First-principles data

When a nanosheet of BiSbSeTe2 (uniaxially strained in-plane by +1.5%, normal to a shortest lattice vector) is calculated with GGA-PBEsol, the conduction-band effective mass is 0.09 m_e. We ran MACE-MPA-0 (machine-learned potential) on Sr3Zr2HfO9 [P-3m1] and found that its lowest Γ-point phonon frequency excluding acoustic modes (imaginary reported as negative) is -133.1 cm⁻¹.